## Ti4InAlO2 in P-6m2, +1.6% biaxial strain in the (10-10) plane
optB88-vdW results
electronic DOS in a window of about ±0.2 eV centered on the Fermi energy: 0.699 states/eV per atom

## GeTi3O8 in R3m, +2.4% biaxial strain in the (0001) plane
GFN1-xTB (tight binding) results
E_strain: 8.463 meV atom⁻¹
average in-plane normal stress (+ tensile, − compressive): 2.685 GPa

## Mn2AuSi in P4/mmm
LDA results
cell volume per atom: 12 Å3/atom

## γ′-trinickel aluminide in Pm-3m, at 16 GPa
PBEsol results
computed VBM–CBM gap: 0.0 eV
experiment: Ni3Al (Cu3Au type, Pm-3m) at ambient pressure: band gap 0 eV (a metal, no gap)

## L12 trinickel silicide
PBEsol results
avg. Fermi velocity vF: 1.660 10⁵ m/s
unscreened plasma energy averaged over polarisation directions: 1.831 eV
⟨ρλ⟩ (orientational average): 24.58 10⁻¹⁶ Ω m²

## Y3Si6N11 in P4bm, at 3 GPa
PET-OMAD-S (machine-learned potential) results
cell volume per atom: 12 Å3/atom

## GeSi5C5Sn in Cm
PET-MAD-S 1.6 (machine-learned potential) results
enthalpy of formation: 0.2 eV per atom

## YGaInN3 in P3m1
PBE+rVV10L results
average electron effective mass: 0.14 mₑ

## Hf2VN3 in P2/m, -2.4% biaxial strain in the (001) plane
PBEsol results
electronic DOS in a window of about ±0.4 eV centered on the Fermi energy: 0.432 states/eV per atom
spin polarization near the Fermi level: 14.41 %
maximum local spin moment: 0.996 μ_B
E_strain: 18.21 meV atom⁻¹
average in-plane normal stress (+ tensile, − compressive): -11.95 GPa

## Ba2SnTiO6 in I4/mmm, on the lattice of Pb2SnTiO6
PBEsol results
computed lowest direct band-gap energy E_dir: 3.227 eV

## Ca2ZnO2Cl2 in I4/mmm
PBE results
enthalpy of formation: -2.4 eV per atom

## HfTi6N7 in I4/mmm
GFN1-xTB (tight binding) results
minimum optical phonon frequency ω_min at the Γ point (imaginary modes negative): 73.01 1/cm

## WMoN2 in P6_3/mmc, +1.6% biaxial strain in the (0001) plane, other dimensions held
PBEsol results
electronic DOS in a window of about ±0.2 eV centered on the Fermi energy: 0.365 states/eV per atom
E_strain: 13.57 meV atom⁻¹
average in-plane normal stress (+ tensile, − compressive): 13.33 GPa

## SbBN2 in P-3m1
rev-vdW-DF2 results
orientationally averaged effective hole mass (harmonic average): 0.593 mₑ
arithmetic mean of the Voigt and Reuss shear moduli: 35.99 GPa
VRH Young's modulus: 91.99 GPa
elastic stiffness constant C11: 359.9 GPa
elastic stiffness constant C12: 119.5 GPa

## Al2B4N3P3 in Amm2
LAK results
orientationally averaged effective hole mass (harmonic average): 0.669 mₑ

## Al2AsSb in R3m, +2% uniaxial strain along [11-20]
PBE0 results
computed lowest direct band-gap energy E_dir: 1.600 eV

## MnSnCl6 in R3, +3% biaxial strain in the (0001) plane
BLYP results
maximum local spin moment: 4.338 μ_B

## SnSiO4 in F-43m
AM05 results
computed lowest direct band-gap energy E_dir: 2.547 eV

## Ag2Ni3SbO8 in R-3m, at 12 GPa
PBEsol results
total magnetic moment per atom: 0.2 μB/atom

## RbF in Fm-3m, +1% uniaxial strain along [110]
HSE06 results
computed lowest direct band-gap energy E_dir: 8.278 eV
experiment: unstrained RbF (Fm-3m): band gap 10.0 eV (approximate value)

## WMo2ReS8 in P3m1, +3% shear strain between [1-100] and [11-20]
PBE+D3(BJ) results
electronic DOS in a window of about ±0.4 eV centered on the Fermi energy: 0.257 states/eV per atom
E_strain: 3.811 meV atom⁻¹
shear stress component: 2.330 GPa

## LiCaAuAl in F-43m
SevenNet-l3i5 (machine-learned potential) results
isotropic aggregate VP: 3.396 km/s
aggregate shear-wave velocity VS: 1.487 km/s
ΘD (elastic): 187.4 K

## Li2TaNbS6 in Pmc2_1
HSE06 results
computed lowest direct band-gap energy E_dir: 1.438 eV

## Mo4SSe7 in Cm, +2.4% biaxial strain in the (100) plane
GFN1-xTB (tight binding) results
computed VBM–CBM gap: 0.7 eV

## VPF in Cmmm, on the lattice of NbPF
PW91 results
total magnetic moment per atom: 0.5 μB/atom

## dolomite CaMgC2O6 in R-3, -3.6% biaxial strain in the (0001) plane, other dimensions held
WC results
computed VBM–CBM gap: 5.1 eV

## CdZnSn2O6 in R3
WC results
cell volume per atom: 12 Å3/atom

## pyrophanite (MnTiO3) in R-3, -4.5% biaxial strain in the (0001) plane
PBEsol results
orientationally averaged effective hole mass (harmonic average): 1.460 mₑ
maximum local spin moment: 4.022 μ_B
E_strain: 47.97 meV atom⁻¹
average in-plane normal stress (+ tensile, − compressive): -16.07 GPa
experiment: unstrained MnTiO3 (I, R-3): ordered moment 4.55 μB (for Mn, neutron diffraction)

## Cd2HgS3 in I-4m2
TASK results
computed VBM–CBM gap: 1.8 eV

## Ba2TiMoO6 in Fm-3m
PBE results
lattice constant a: 8.097 Å
crystal density: 6.437 g/cm3
mean nearest-neighbour distance: 2.187 Å

## GaB2As3 in P3m1
PBEsol results
cell volume per atom: 16 Å3/atom

## Mn3ZnTe4 in P-43m
HSE06 results
total magnetic moment per atom: 1.9 μB/atom